{"formula": "the gas-phase dissociative ionization e⁻ + ZrF(NMe2) → Zr(NMe2)⁺ (rearranged) + F + 2 e⁻", "xc": "PBE0-D3(BJ)//ωB97X-D3(BJ)", "remark": "not checked against measurements; a ground state's spin is unsure", "thermodynamic threshold (T = 0 K) [eV]": 12.26}
{"formula": "amorphous Al₂O₃ surface with an OH density of 7.2 nm⁻²", "case": "bis(cyclopentadienyl)dihydridomolybdenum adsorbed on a full inhibitor layer of acetylacetone (enol) (bound by Hacac + OH* → C5H7O2* + H2O; 3.6 per nm²), less one molecule per cell,, surface cell area 1.11 nm²", "xc": "transition-state theory on HSE06-D3(BJ)//r2SCAN+rVV10", "remark": "not checked against measurements; one patch of a glass that a learned potential made; the slab has a lower form; with estimated vibrations", "activation energy of non-dissociative desorption at 250 °C (Arrhenius) [eV]": 0.59, "decadic logarithm of the molecular desorption rate constant in s⁻¹ at 150 °C": 10.0, "decadic logarithm of the molecular desorption rate constant in s⁻¹ at 250 °C": 11.3, "decadic logarithm of the molecular desorption rate constant in s⁻¹ at 350 °C": 12.2}
{"formula": "bare Pt(111)", "case": "etch step CH3F(g) → CH3 (on 1 Pt) + F (on 1 Pt) (CH3F breaking its C-F bond), 1.07 nm² cell", "xc": "r2SCAN+rVV10", "remark": "its electronic state is in doubt", "interatomic F-C distance in the activated complex (bond cleaved by the reaction) [Å]": 1.92, "lower bound on the magnitude of the transition-state imaginary frequency [1/cm]": 666}
{"formula": "gas-phase dissociative electron attachment e⁻ + InMePh → InPh + CH3⁻", "xc": "CCSD(T)//ωB97X-D3(BJ)", "remark": "not checked against measurements", "thermodynamic threshold (T = 0 K) [eV]": 0.97}
{"formula": "O-precovered Ru(0001) (0.25 ML, hcp sites, 2×2)", "case": "F atom (in a molecule with no bond to the surface; bonded to Cl; F-Cl 1.70 Å) of intact adsorbed ClF3, coverage = 0.99/nm2", "xc": "r2SCAN ΔSCF on r2SCAN+rVV10 geometries", "remark": "not checked against measurements; partly dissociated, with a bond stretched by over 18%; at best metastable, as a reacted form is lower", "initial-state part of the F 1s shift (relative to F bonded to Cl in gaseous ClF3, 1.61 Å from its heavy neighbour, after adding the adsorbate-free surface's work function) [eV]": -1.76}
{"formula": "gaseous Mn(CO)3⁻", "case": "anion of: tricarbonylmanganese", "xc": "ωB97M-V//ωB97X-D3(BJ)", "remark": "a ground state's spin is unsure; spin-contaminated", "spin multiplicity of the ground state": 3}
{"formula": "gas-phase reaction MoCl4 + H2 → MoHCl3 + HCl", "xc": "transition-state theory on r2SCAN-D4//PBE0-D3(BJ)", "remark": "not checked against measurements; oxidative addition wasn't searched", "log10 of the reaction frequency per molecule (s⁻¹) in 100 Pa of co-reactant at 200 °C": -8.7, "log10 of the reaction frequency per molecule (s⁻¹) in 100 Pa of co-reactant at 300 °C": -6.3, "log10 of the reaction frequency per molecule (s⁻¹) in 100 Pa of co-reactant at 400 °C": -4.6}
{"formula": "CH2NCH adsorbed on N-terminated ε-TaN(10-11)", "xc": "rev-vdW-DF2", "remark": "this method missed its lab check", "E_f [CH₄(g)/NH₃(g)/H₂(g) reference] [eV]": 0.57}
{"formula": "elementary step SiClF₃* + * → SiF₃* + Cl* on tetragonal MoSi₂(112) with Si termination", "xc": "RPBE//rev-vdW-DF2", "remark": "not checked against measurements", "ΔE of reaction with adsorbates at infinite separation [eV]": -1.16}
{"formula": "methylated amorphous SiO₂ as a model for SiOCH, with 2.8 Si–CH₃ nm⁻² and 1.4 OH nm⁻²", "case": "reaction OH* + EtOH → OEt* + H2O (EtOH = ethanol), lateral cell area 1.45 nm², under 10 Pa of gas", "xc": "transition-state theory on r2SCAN+rVV10", "remark": "this method missed its lab check on sticking probabilities; one patch of a glass that a learned potential made; the slab may have a lower form; with estimated vibrations", "log₁₀ of the net reaction rate per surface site (s⁻¹) at 150 °C, side reactions ignored": -6.2, "log₁₀ of the net reaction rate per surface site (s⁻¹) at 250 °C, side reactions ignored": -5.2, "log₁₀ of the net reaction rate per surface site (s⁻¹) at 350 °C, side reactions ignored": -4.4, "log₁₀ of the net reaction rate per surface site (s⁻¹) at 450 °C, side reactions ignored": -3.8}
{"formula": "normal Si-Si bond near the interface between Si(001) and Si₄O₅N₂", "case": "0.1 Å into the amorphous Si4O5N2 from interface 2, total charge 0, reaction: Si-Si + H2 → Si-H + H-Si", "xc": "r2SCAN+rVV10", "remark": "one path at one site in one model; more than one step, with one saddle converged; not checked against measurements", "activation energy of the forward reaction [eV]": 2.07, "Ea,rev [eV]": 0.94}
{"formula": "the reaction SiH2Cl* → SiH2* + Cl* on Si/Ti-terminated C54-TiSi2(131) (axes a < b < c)", "xc": "optB88-vdW//rev-vdW-DF2", "remark": "the same calculation in rev-vdW-DF2 missed its lab check", "forward activation barrier from the adsorbed reactant [eV]": 0.00}
{"formula": "oxygen vacancy in amorphous In–Ga–Zn–O (In:Ga:Zn = 10:1:1)", "case": "averaged across sites", "xc": "HSE06 (relaxed in HSE06) + transition-state theory with r2SCAN prefactors", "remark": "a learned potential made the glass; not checked against measurements", "order of magnitude (log10) of the per-second rate of the vacancy's lowest-barrier move at 100 °C, charge state +2": 6.3, "order of magnitude (log10) of the per-second rate of the vacancy's lowest-barrier move at 250 °C, charge state +2": 8.3, "order of magnitude (log10) of the per-second rate of the vacancy's lowest-barrier move at 400 °C, charge state +2": 9.3}
{"formula": "reaction Ni(tmeda)(C2H5)Cl* → Ni(tmeda)Cl* + C2H5* on Al/Ni-terminated NiAl(110)", "case": "tmeda: tetramethylethylenediamine", "xc": "rev-vdW-DF2", "remark": "this method puts whole depositions too far uphill", "ΔE of reaction with adsorbates at infinite separation [eV]": -0.80}
{"formula": "bare TiN(100)", "case": "reaction MoO2Cl2 → MoO2Cl* + Cl* at a full inhibitor layer of 1,3-dimethylimidazol-2-ylidene (bound by IMe → C5H7N2* + ½ H2; 3.4 per nm²), less one molecule per cell,, 1.78 nm² cell, gas at 10 Pa", "xc": "transition-state theory on r2SCAN+rVV10", "remark": "not checked against measurements; its electronic state is in doubt; with estimated vibrations", "Arrhenius activation energy of the reaction from the adsorbed state at 400 °C [eV]": 1.00, "log₁₀ of the Arrhenius prefactor for the surface reaction starting from the adsorbed state, in s⁻¹, at 400 °C": 13.2, "log10 k_fwd (k_fwd in s⁻¹, adsorbed reactant) at 400 °C": 5.8, "log10(k_−1/s⁻¹) for the reverse step at 400 °C": 10.7, "base-10 logarithm of the per-site forward rate in s⁻¹ at 400 °C, assuming no reverse reaction": 4.1}
{"formula": "thermal ALD of RuSi on Ru/Si-terminated CsCl-type RuSi(110) from Ru(EtCp)2, then SiH3Cl", "case": "doses: 10 Pa for 2 s then 100 Pa for 10 s, with 5 s purges", "xc": "a mean-field microkinetic model on r2SCAN+rVV10//rev-vdW-DF2 (worse than guessing on published processes)", "remark": "this model missed its lab check; growth from the precursor alone may be false; the model has no sink for the precursor's carbon, so any that stays limits growth; saturation is unsure, as dense layers rebuild the surface; no growth of RuSi, with solid SiC favoured; that may be false, as this functional puts deposition too far uphill", "net Ru GPC at 400 °C [atoms/nm²]": 0.00, "net Si GPC at 400 °C [atoms/nm²]": 0.00}
{"formula": "non-crystalline InGaZnO₄", "case": "O atom (bonded to 2 In, 1 Ga and 1 Zn; 3.55 Å from the defect) at an O vacancy holding one H (charge -1; as H on metal; the missing O was bonded to 3 In and 1 Ga; nearest metals In at 2.1 Å, In at 2.3 Å, Ga at 2.4 Å, In at 2.6 Å and Ga at 3.7 Å)", "xc": "HSE06 on r2SCAN geometries", "remark": "such values missed their lab check; a learned potential made the glass; metals trap two of the electrons, and in HSE06 such forms are almost never as stable as charge +1; the sign means little, as η is near 1", "¹⁷O C_Q [MHz]": -3.99}
{"formula": "uncovered (111) face of rhodium", "case": "surface Rh atom (bonded to 9 Rh, and to O of the adsorbate; 0.1 Å above the adsorbate-free surface's top heavy atom) beside intact adsorbed SOCl2, coverage = 1.01/nm2", "xc": "RPBE ΔSCF on r2SCAN+rVV10 geometries", "remark": "at best metastable, as a reacted form is lower", "Rh 3d5/2 BE (vs. EF, one-point calibration to experiment) [eV]": 306.91, "Rh 3d5/2 binding energy shift relative to the substrate peak [eV]": -0.31}
{"formula": "tetragonal GeO₂", "case": "substitutional nickel impurity at the germanium site, ground-state configuration in each charge state", "xc": "HSE06", "remark": "not checked against measurements", "lowest eigenvalue of the elastic dipole tensor in charge state 0 (positive for lattice expansion) [eV]": -4.4, "intermediate eigenvalue of the elastic dipole tensor in charge state 0 (positive for lattice expansion) [eV]": -3.0, "largest eigenvalue of the defect force-dipole tensor at charge 0 (positive when the defect expands the lattice) [eV]": -2.4}
{"formula": "added oxygen atom in amorphous TiSi", "case": "in one cell, at the highest saddle of the easiest endless path, with nearby atoms Si 1.69, Ti 2.00, Ti 2.06 Å away, without zero-point energy", "xc": "r²SCAN", "remark": "not checked against measurements; a site's energy may be too low, if the glass itself settled; for H in metallic glasses such barriers are mostly above the measured ones; a learned potential made the glass", "activation energy for diffusion Qd [eV]": 1.84}
{"formula": "Ge1 Hf1 Ru1", "sg": "P6̄2m", "case": "DFT-r2SCAN optimised crystal structure", "xc": "HSE06", "ρλ along the a axis at constant λ [×10⁻¹⁶ Ω m²]": 69.3, "ρ₀λ product along c (constant mean free path approximation) [×10⁻¹⁶ Ω m²]": 7.03, "ρ0λ from the directionally averaged conductivity in the constant-mean-free-path approximation [×10⁻¹⁶ Ω m²]": 17.5}
{"formula": "m-ZrO₂(1̄11) fluorinated to 18.0 F per nm²", "case": "reaction Zr* + F* + C2H6(g) → Zr(C2H5)* + HF(g) at a top Zr atom (originally bonded to already come out onto the surface, 6.4 Å from its site, and has 6 F), surface: rebuilt, cell area: 1.33 nm²", "xc": "rev-vdW-DF2//r2SCAN+rVV10", "remark": "not checked against measurements; includes a rearrangement of the surface; the surface has many rebuilt forms, and lower ones may exist; the surface is metastable, as it has a lower form", "ΔE_uptake of the ligand [eV]": 2.67}
{"formula": "ZnF₂(110) carrying one additional ZnF₂ formula unit", "case": "reaction Zn* + 2 F* + 2 Sn(acac)2(g) → Zn(acac)2(g) + 2 SnF(acac)(g) at the added Zn atom (originally bonded to 5 F), 1.65 nm² supercell", "xc": "HSE06-D3(BJ)//r2SCAN+rVV10", "remark": "r2SCAN+rVV10 missed its lab check on which materials etch", "overall reaction energy per removed atom [eV]": 0.60}
{"formula": "Pd6/Cu(100)", "case": "lowest-lying isomer found, unreacted with the support", "xc": "r2SCAN+rVV10", "remark": "this method missed its lab check; a larger cell may hold a lower, longer shape; rests on an intact structure that is metastable against reacting with the surface", "energy required to detach a single atom from the cluster onto the bare surface as an isolated adatom [eV]": 0.54}
{"formula": "zinc-blende AlP", "sg": "F-43m", "xc": "rev-vdW-DF2", "remark": "not checked against measurements; has imaginary modes", "ΔHf(298 K) from Al(s) and P(s, black), harmonic approximation [eV/atom]": -0.673}
{"formula": "HfO₂ (polar orthorhombic, No. 29) doped with Y and Nb on 12.5% and 12.5% of the cation sites respectively", "case": "cell relaxed to zero stress, single Hf₂₄Y₄Nb₄O₆₄ SQS, all units switched together via the tetragonal structure", "xc": "r2SCAN+rVV10", "average anion displacement relative to the cations [Å]": 0.569, "effective charge of an anion over its travel [e]": -1.97}
{"formula": "a-In-Zn-O (cation ratio In:Zn = 1:2)", "case": "metal with a share of the trapped electrons at interstitial H (charge -1; with two electrons trapped on metals)", "xc": "HSE06 ΔSCF on r2SCAN geometries", "remark": "not checked against measurements; a learned potential made the glass; without the cell's charged background, about 0.2 eV higher per unit of positive charge; most sites may ionize in a larger cell; most sites are probably less stable than at charge +1", "Zn 2p BE shift vs. the defect-free film's Zn mean (average of 4 Zn sites) [eV]": 0.07, "lowest Zn 2p chemical shift from the mean zinc binding energy in the defect-free film (4 sites where the atom is zinc) [eV]": -0.13, "highest Zn 2p core-level shift among 4 Zn sites, relative to the mean Zn 2p binding energy of the defect-free film [eV]": 0.48}
{"formula": "the aqueous cleavage of the Si-H bond of Si(GeH3)2F-H (a cluster model of SiGe) by HF", "case": "3 further explicit waters, etchant at 1 mol/L, associative path", "xc": "PBE0-D3(BJ)/SMD//B3LYP-D4", "remark": "this method missed its lab check", "G_rel of the reactant complex (RC) at 25 °C, with the infinitely separated reactants set to zero [kJ/mol]": 27.7, "Gibbs free energy of the first transition state (Si-F bond formation and H transfer) relative to the separated reactants at 25 °C [kJ/mol]": 30.8, "G(adduct intermediate) − G(separated reactants) at 25 °C [kJ/mol]": 29.1, "Gibbs free energy of TS2 (Si–H bond cleavage with H transfer) relative to the separated reactants at 25 °C [kJ/mol]": 58.6, "Gibbs energy ΔG of the post-reactive complex relative to the reactants at infinite separation (25 °C) [kJ/mol]": -41.8}
{"formula": "In-Ga-Zn oxide (amorphous, 4:1:1 metal atomic ratio)", "case": "Zn atom (bonded to 4 O at 1.96 to 2.08 Å), sample 3, generated by quenching, no defect introduced", "xc": "LAK on r2SCAN geometries", "remark": "such values missed their lab check; a learned potential made the glass; the sign means little, as η is near 1", "⁶⁷Zn NMR quadrupolar coupling parameter C_Q [MHz]": 13.1}
{"formula": "β-Ga₂O₃", "sg": "C2/m", "case": "substitutional phosphorus impurity at the oxygen site, charge +2, spin 1/2, on the O site with 3 Ga at a mean 1.91 Å, about C1 symmetry, nucleus: Ga with 3 O at 1.80 to 1.85 Å and 1 P at 2.24 Å, 2.24 Å from the atom with the most spin", "xc": "r2SCAN on HSE06 geometries", "remark": "this charge is never the stable one", "⁶⁹Ga nuclear quadrupole coupling eQV_zz/h [MHz]": 16.0, "local spin population from Voronoi analysis [electrons]": 0.007}
{"formula": "(111) Ni1 Si1 surface", "sg": "Pnma", "case": "outer planes as cut: Ni/Si/Ni/Si at depths of 0.0/0.7/1.0/1.1 Å, axes: 5.2 × 3.4 × 5.6 Å", "xc": "rev-vdW-DF2", "remark": "not checked against measurements", "surface energy per unit area [J/m^2]": 1.9}
{"formula": "aqueous [Cu(C2H4NO2)(H2O)]", "case": "distorted T-shaped, singlet, ligand bound by 1 amine N and 1 carboxyl O; ligand, in any protonation state: glycinate", "xc": "B3LYP-D4/C-PCM with no outer waters", "internuclear distance between the most positively charged H and the O bonded to it [Å]": 0.972, "vibrational zero-point energy [kJ/mol]": 247.3, "coordination number of copper": 3}